Simulation summary

crystal & space group & functional & remark & maximum zone-center phonon frequency (no LO-TO splitting) [cm^-1] \\
\hline
KTlBiH & P3m1 & PBEsol & without LO-TO splitting & 1238 \\
PdNi$_{2}$ & C2/m & EAM (force field) & without LO-TO splitting & 265 \\